Computed values

Crystal  Space group  System  Functional  Remark  Result
reaction Ru(PF3)5(g) + 15/2 CH3OH(g) → Ru(s) + 15/2 CO(g) + 5 PH3(g) + 15 HF(g)  -  -  rev-vdW-DF2  this method missed its lab check, putting depositions too far uphill  reaction free energy at 400 °C with each gas at 1 bar -0.04 eV
reaction HCOOH* → CHOH* + O* on Mo(110) with 1.1 toluene per nm² preadsorbed  -  1.75 nm² of surface per periodic cell  RPBE//rev-vdW-DF2  not checked against measurements  ΔE_rxn (species adsorbed separately) -1.01 eV
In-Zn-O in the amorphous phase (In:Zn at. ratio 2:1)  -  In atom (bonded to 5 O; 2.94 Å from the defect) at an O vacancy (charge +2; the missing O was bonded to 4 In; nearest metals In at 2.4 Å, In at 2.4 Å, In at 2.7 Å, In at 2.9 Å and Zn at 3.6 Å)  r²SCAN  not checked against measurements; a learned potential made the glass; without the cell's charged background, about 0.2 eV higher per unit of positive charge; with the core hole its sign may differ  initial-state indium 1s core-electron binding energy minus its mean value in the film without defects 0.17 eV; change in the atom's initial-state In 1s binding energy on introducing the defect 0.17 eV
the reaction Al(CH3)3* → Al(CH3)2* + CH3* on Al-terminated γ-TiAl(110) precovered with 3.7 CH3CH(CH3)O per nm²  -  1.37 nm² cell  harmonic transition-state theory on optB88-vdW//rev-vdW-DF2  the same calculation in rev-vdW-DF2 missed its lab check on clean surfaces' barriers; the layer rearranges into a higher form than its reference, and a lower one may exist; the search may have missed a lower arrangement of the layer; the barrier may be far too high, as the top wasn't joined to the reactant; no saddle, as the path falls straight to the products  log10 of the reverse rate constant in s⁻¹ at 300 °C, per site at unit coverages -0.9; base-10 logarithm of the reaction probability per incident gas molecule at 300 °C, if not blocked by the layer -7.6
a regular N atom near the interface of nitrided SiO2 on the polar faces of 4H-SiC  -  1.0 Å into the 4H-SiC from interface 2, the C face, (000-1), of 4H-SiC against nitrided SiO2, total charge +1, reaction: H in a bond of the channel → H on the interface's N  HISS  one path at one site in one model; not checked against measurements  backward barrier 0.96 eV
Al3 Sc1  Pm3̄m  L1_2 phase, under uniaxial tensile stress along [210]  r²SCAN  -  strain energy at 1% tensile strain 1.0 meV per atom; strain energy at 2.5% tensile strain 6.1 meV per atom; strain energy at 5% tensile strain 22.3 meV per atom; strain energy at 7.5% tensile strain 44.7 meV per atom; strain energy at 10% tensile strain 70.1 meV per atom; strain energy at 12.5% tensile strain 98.2 meV per atom
Fe  Im-3m  in shear on (123) along [11-1], other stresses relaxed  PBEsol  -  d_min(Fe–Fe) at peak stress (neighbor pairs of the unstrained lattice) 2.39 angstrom; largest separation of initially neighboring iron atoms at the highest stress reached 3.06 angstrom
monoclinic HfO₂  -  Nb on the Hf site next to La on the Hf site (Nb_Hf–La_Hf), minimum-energy configuration at every charge state  HSE06  not checked against measurements  charge-state transition level (0/+) referenced to the VBM 0.61 eV; d(E_T − E_V)/dp, +1/0 level -3 meV/GPa; pressure dependence of the (+1/0) level depth below E_C, d(E_C − E_T)/dP 3 meV/GPa
zircon (ZrSiO₄)  -  La on the Zr site (La_Zr), net magnetization 1 μB (q = 0), 0 μB (q = -1)  r²SCAN  depends on the cell's size; less sure for a partly filled level; such energies were too low in their lab check  E_em^vert (e⁻ capture, initial q = 0) 4.80 eV; E_abs for hole photoemission to the valence band from q = 0 (vertical) 0.44 eV
Si2 V1  P6₂22  diffusion of interstitial N  r²SCAN+rVV10 on rescaled r²SCAN geometries  not checked against measurements  migration barrier for 3D diffusion without ZPE correction 1.03 eV; 3D diffusion barrier with r2SCAN zero-point correction 0.99 eV
N1 Nb1  P6̄m2  vacancy-assisted Y migration, occupying the Nb lattice site, associated with a missing Nb atom  PBEsol on r²SCAN geometries  not checked against measurements; activation energies built on it missed their lab check  E_m in the (001) plane 3.17 eV; upper bound on the 3D migration barrier 3.40 eV; highest saddle-point energy for solute jumps, relative to the most stable solute–vacancy pair 1.67 eV
polar orthorhombic (Pca21) ZrO2 with Sr on 6.25% of the cation sites and compensating vacancies on 3.12% of the O sites  -  clamped to the polar phase's (001) plane at -2% biaxial strain, in its own lowest orientation, one quasi-random Zr30Sr2O62 cell  r²SCAN+rVV10  -  effective coordination number around Sr 6.1; d_mean(Sr), bond length 2.456 angstrom; effective coordination number around Zr 6.5; d_mean(Zr), bond length 2.136 angstrom; effective coordination number around O 3.3; d_mean(O), bond length 2.139 angstrom
amorphous In-Ga-Zn-O (In:Ga:Zn = 2:1:3)  -  O atom (of a hydroxyl; neighbours Zn at 2.01 Å (which has 4 O), Zn at 2.02 Å (4 O), Zn at 2.04 Å (4 O); H at 0.979 Å; 0.98 Å from the defect) at interstitial H (charge +1; as a hydroxyl; nearest metals Zn at 2.5 Å, Zn at 2.5 Å, In at 2.7 Å, Zn at 2.7 Å and In at 3.0 Å), smeared by 1 eV, energy axis anchored to the peak position measured for ZnO  LAK with a full core hole on r²SCAN geometries  not checked against measurements; a learned potential made the glass  oxygen K-edge photoabsorption cross section at peak 1 of 2 1.51 Mb; absolute height of the 2nd of 2 peaks in the oxygen K-edge absorption spectrum 1.49 Mb
Al3 Ni2  P3̄m1  Ni2Al3-type (D5₁₃), [21̄1̄0] uniaxial-stress tension  r²SCAN  -  dilatation at 1% applied strain in tension 0.6 %; dilatation at 2.5% applied strain in tension 1.5 %; dilatation at 5% applied strain in tension 3.1 %; dilatation at 7.5% applied strain in tension 4.7 %; dilatation at 10% applied strain in tension 6.4 %; dilatation at 12.5% applied strain in tension 8.3 %
unsaturated Ge bond with Ge_2Si back-bonds near the SiO₂/Si₀.₂₅Ge₀.₇₅(001) interface, Si₀.₂₅Ge₀.₇₅ being strain-free  -  0.5 Å into the Si0.25Ge0.75 from interface 2, total charge 0, reaction: Ge• + HCl → Ge-Cl + H  LC-ωPBE  one path at one site in one model; a route with other bond changes is lower; not checked against measurements  forward activation energy 1.40 eV; backward barrier 0.29 eV
HfO₂/SiO₂ gate stack on Si₀.₇₅Ge₀.₂₅(001) biaxially strained to Si  -  Si atom (bonded to 3 Si at 2.36 to 2.38 Å and 1 Ge at 2.42 Å; 5.6 Å from the defect's centre; 1.7 Å into the Si0.75Ge0.25 from the Si0.75Ge0.25/SiO2 interface at the channel's upper face) at interstitial H (charge 0; spin moment 1 μB; 1.4 Å into the amorphous SiO2 from the Si0.75Ge0.25/SiO2 interface at the channel's upper face) in a stack  r²SCAN ΔSCF on HSE06 geometries  atoms' shifts narrowly missed their lab check; one small model of the interface; the alloy is an ordered stand-in; the mean of any spin-split line; the frozen core made Si's shifts 12% too large in test molecules  Si 2p binding energy minus its average over interior sites of the Si₀.₇₅Ge₀.₂₅ without the defect -0.08 eV
dissociative ionization of gaseous TiCl₃(NSi₂H₆) by electron impact to give TiCl₃, rearranged NSi₂H₆⁺ and 2 outgoing electrons  -  -  CCSD(T)//ωB97X-D3(BJ)  not checked against measurements; some of this molecule's thresholds have a large triples correction  thermochemical onset at 0 K 9.82 eV
amorphous In-Zn oxide (In:Zn = 1:5)  -  Zn atom (bonded to 4 O; 2.77 Å from the defect) at an O vacancy holding two H (charge +2; as one H on metal and a hydroxyl; the missing O was bonded to 4 Zn; nearest metals Zn at 1.9 Å, Zn at 2.0 Å, Zn at 2.2 Å, Zn at 2.4 Å and Zn at 2.7 Å)  HSE06 on r²SCAN geometries  such values missed their lab check; a learned potential made the glass  ⁶⁷Zn quadrupole coupling C_Q (eQV_zz/h) 21.3 MHz
N1 V2  P3̄1m  Bi solute, element-rich limits at μ_i = μ_i(pure element) or where a vacancy formation energy reaches zero, other compounds neglected  PBEsol on r²SCAN geometries  the same calculation in r2SCAN missed its lab check; this route is in doubt  equilibrium activation energy for diffusion by the V vacancy mechanism, relative to its most stable site (V-rich limit) 3.66 eV; equilibrium activation energy Q for diffusion via V vacancies in the N-rich limit, measured from its lowest-energy site 1.98 eV
gaseous SiH2(NCMe)  -  name: (acetonitrile)dihydridosilicon  binary-encounter-Bethe (BEB) theory on G0W0 levels//ωB97X-D3(BJ)  not checked against measurements  electron-impact total ionization cross section (TICS) at 8 eV 0.289 Å²; electron-impact total ionization cross section (TICS) at 10 eV 1.18 Å²; electron-impact total ionization cross section (TICS) at 12 eV 2.16 Å²; electron-impact total ionization cross section (TICS) at 15 eV 3.61 Å²; electron-impact total ionization cross section (TICS) at 20 eV 6.07 Å²; electron-impact total ionization cross section (TICS) at 30 eV 9.40 Å²
anatase (TiO₂)  -  N on the O site (N_O), net magnetization 0 μB (q = +5), 1 μB (q = +4)  DD-r²SCAN  it has rearranged away from the named sites; one charge is never the lowest (negative U); such values missed their lab check  E_em^vert (e⁻ capture, initial q = +5) 0.21 eV; E_opt (vertical), electron photoionization to the conduction band from charge +4 3.26 eV
chlorine incorporated in place of oxygen in an amorphous In-Zn-O network (In-to-Zn ratio of 1 to 1)  -  site average  HSE06  a learned potential made the glass; not checked against measurements; the sites that gave a value needn't be typical; some of the neutral vacancies are shallow in r2SCAN, and may ionise in a larger cell  Fermi level, counted upwards from the conduction band minimum, at which the ion takes two electrons and parts into a neutral O vacancy and a distant ion (charge +1) 0.76 eV
clean silicon (001) surface with a 2×1 reconstruction  -  reaction Bi (second layer) + Si (top layer) → Bi (top layer) + Si (second layer) (direct exchange between the top two layers; the two bonded atoms swap places directly, with no adatom or vacancy to help), cell cross-section 2.36 nm² parallel to the surface  r²SCAN+rVV10  not checked against measurements  activation energy from an intermediate 0.71 eV; reverse activation barrier E_a(rev) 2.02 eV
shorted metal-ferroelectric-metal structure of Pca2_1 Hf₀.₅Zr₀.₅O₂(001) with Ti-terminated TiN(111) as top and bottom electrodes  -  8 cation planes thick, ordered alloy, rock-salt TiN strained to fit the film, abrupt single-domain model, polarization counted from cubic fluorite, with W in place of all the outermost cations and 1 O added for each outermost cation at its top interface, polarized away from the top interface  PBEsol on r²SCAN+rVV10 geometries  the same calculation in HSE06 missed its lab check; the film became distorted at an interface  E_C − E_F at the interface that the polarisation points away from 1.94 eV; φ_Bn at the interface where P points from the film into the electrode 0.27 eV; hole SBH at the interface on the tail side of the polarization vector 2.09 eV; hole barrier Φ_h at the interface with positive bound polarization charge 3.76 eV